DFT results

At the HSE06 level, a P vacancy in Al2CaBa2P4 in C2/m, no. 12 (Wyckoff 4i, at 0.47 0 0.25 in direct coordinates) (remark: further charges may be stable) shows a transition level above valence band (+1/0) of 1.00 eV and a transition level below conduction band (+1/0) of 0.02 eV.

At the r2SCAN level, a (11-20) slab of AlGaAg2O4 in P-3m1, no. 164 (terminated by AlGaAg2O4 over AlGaAg2O4, from the bulk band edges) shows an ionization energy of 5.47 eV.

At the r2SCAN level, a (001) slab of α-Ta3P (terminated by half a layer of TaP over 2 Ta) shows a work function of 4.29 eV.

According to r²SCAN+rVV10, a (011) slab of C7H8BNO2 in P2_12_12_1, no. 19 (terminated by H (out of CH2) over 2 H (out of CH3O), CH, CH, CHO (out of CH3O), 2 H, HO, C, C, CH (out of CH2) and CHB, from the bulk band edges) has an electron affinity of 2.31 eV.

At the r²SCAN with HSE06 band edges level, Cr on the Al site in monoclinic strontium aluminate (Wyckoff position 2a (0.22, 0.32, 0.71)) shows a transition level above valence band (0/-1) of 4.98 eV and a transition level below conduction band (0/-1) of 0.97 eV.

According to r²SCAN+rVV10, ordered Mg0.5Cd0.5Te in I-42d, no. 122 has a theoretical band gap of 2.12 eV.

According to r2SCAN, the (0001) surface of SrCaCu2As2 in P-3m1 (ending in half a plane of Ca over CuAs) (remark: The ionisation energy lies outside the usual range, so it may be wrong) has a tensile surface stress averaged over directions of -0.2 N/m.

At the r²SCAN+rVV10 with HSE06 band edges level, a Te vacancy in Al2Te5 in C2/m, no. 12 (Wyckoff 4i, at 0.41 0 0.12 in direct coordinates) (remark: further charges may be stable) shows an emission width at 300 K (hole capture at charge -1) of 0.33 eV.

At the r2SCAN level, the (101) surface of CaMg4Au in Pmma (ending in half a plane of Mg over Ca) shows a tensile surface stress averaged over directions of 0.4 N/m.

At the r²SCAN with HSE06 band edges level, interstitial S in TiCu2Rb2S4 in P4_2/mcm, no. 132 (optimal growth conditions for forming the defect) shows a formation energy with Fermi level at valence band top (charge -1) of 3.75 eV and a formation energy with Fermi level at valence band top (charge -2) of 6.61 eV.

At the HSE06 level, a (010) slab of ordered Sn0.25Ge0.75Te in Pmn2_1, no. 31 (terminated by 2 Ge over SnTe4, from the bulk band edges) shows an electron affinity of 3.56 eV.

According to r2SCAN, a (10-10) slab of hexagonal molybdenum phosphide (terminated by Mo over P and, on the other side, terminated by P over Mo) has a mean surface energy of 2.29 J/m² and a mean tensile surface stress averaged over directions of 0.8 N/m.